When W→Al substitution (W in place of Al) at the Σ3 (111)[1$\bar{1}$0] symmetric tilt GB in CsCl-structure NiAl (solute coverage of one atom per 0.57 nm²) is calculated with RPBE (remark: not checked against measurements), the segregation energy from a substitutional site in bulk NiAl (negative if bound) (most stable site) is -0.57 eV.